Q: What does r2SCAN give for NdCrB$_{4}$ (space group Pbam) (spin polarisation off)?
A: The ρ$_{calc}$ is 6.38 g/cm3.

Task: estimate the r²SCAN+rVV10 result for the (10$\bar{1}$0) Ta$_{8}$Ru surface (space group R$\bar{3}$).
Answer: surface energy per unit area 2.97 J/m2

Task: estimate the HSE06 result for TlYSe2 (space group R-3m) (temperature: 300).
Answer: lattice part of the thermal conductivity parallel to c at room temperature (Boltzmann transport theory, HSE06 hybrid DFT) 0.76 W m⁻¹ K⁻¹

Q: What does full matrix elements in PBEsol, on HSE06's bands give for Rb2Ag2SnTe4 (space group Fmm2)?
A: The mobility of electrons from a full-matrix-element calculation is 110 cm² V⁻¹ s⁻¹ and the hole mobility calculated with full matrix elements is 50 cm² V⁻¹ s⁻¹.

Q: What does HSE06 give for MgBe$_{2}$Se$_{3}$ (space group Cc)?
A: The BTE-calculated a-axis lattice thermal conductivity κ$_{L}$ at room temperature at the HSE06 level is 20.34 W m⁻¹ K⁻¹, the lattice thermal conductivity along the b axis at room temperature from the Boltzmann transport equation with HSE06 is 19.40 W m⁻¹ K⁻¹, the lattice part of the thermal conductivity parallel to c at room temperature (Boltzmann transport theory, HSE06 hybrid DFT) is 19.44 W m⁻¹ K⁻¹, the thermal-conductivity-weighted median phonon mean free path at room temperature from HSE06 BTE calculations is 163.1 nm, the κ$_{L}$,avg (300 K, isotopically pure, BTE, HSE06) is 21.90 W m⁻¹ K⁻¹ and the fraction of the scattering of heat-carrying phonons arising from four-phonon (4ph) processes in an HSE06 Boltzmann transport calculation at room temperature is 6.6 %.

Task: estimate the r2SCAN result for ordered Cd$_{0.2}$Zn$_{0.8}$O (space group I$\bar{4}$m2).
Answer: lattice thermal conductivity along the a axis at room temperature from the Boltzmann transport equation with r2SCAN 18.78 W m⁻¹ K⁻¹, phonon thermal conductivity along b at room temperature from r²SCAN Boltzmann transport calculations 18.78 W m⁻¹ K⁻¹, r2SCAN BTE lattice thermal conductivity along c at room temperature 8.03 W m⁻¹ K⁻¹, phonon mean free path at which the normalized cumulative κ$_{L}$ reaches 0.5 (BTE with r2SCAN, T = 300 K) 33.5 nm, average lattice thermal conductivity κ$_{L}$ at room temperature without isotope scattering (Boltzmann transport equation, r2SCAN) 16.27 W m⁻¹ K⁻¹ and four-phonon (4ph) share of scattering among the phonons responsible for heat transport at room temperature from the Peierls–Boltzmann equation in r2SCAN 16.0 %

Q: What does r²SCAN+rVV10 give for In$_{2}$SnTe (space group I$\bar{4}$2d)?
A: The κ$_{L}$ along the highest-κ direction at room temperature (r2SCAN, BTE) is 4.12 W m⁻¹ K⁻¹.

Task: estimate the linear response in r²SCAN result for In$_{4}$As$_{3}$S (space group I$\bar{4}$2m).
Answer: electron-phonon coupling constant λ 0.43

Q: What does r2SCAN give for the (011) Mg$_{3}$Ga$_{3}$Al surface (space group Imm2)?
A: The surface energy per unit area is 0.82 J/m2.

Task: estimate the r²SCAN+rVV10 result for Cu3Ga3Te4Se2 (space group C2).
Answer: κ$_{L}$ along the highest-κ direction at room temperature (r2SCAN, BTE) 7.58 W m⁻¹ K⁻¹

Task: estimate the a fit to the RPA's screening (on r²SCAN's bands) result for Li$_{5}$AsS$_{4}$Br$_{2}$ (space group Amm2).
Answer: screening parameter 1.20 Å⁻¹

Q: What does HSEsol give for Hg2Cd2ZnSe5 (space group I-4m2)?
A: The volume is 27.0 A^3/atom.

Q: What does r2SCAN give for the (111) B2 TaW surface?
A: The surface energy per unit area is 3.53 J/m2.

Task: estimate the r²SCAN+rVV10 result for the (301) BiSb$_{3}$Se$_{6}$ surface (space group P2$_{1}$/m).
Answer: surface energy per unit area 0.29 J/m2

Task: estimate the r²SCAN+rVV10 result for the (111) Sc$_{2}$GaP surface (space group Cmcm).
Answer: surface energy per unit area 1.19 J/m2

Task: estimate the r²SCAN+rVV10 result for the (112) CaLa$_{2}$Se$_{4}$ surface (space group I$\bar{4}$2d).
Answer: surface energy per unit area 0.77 J/m2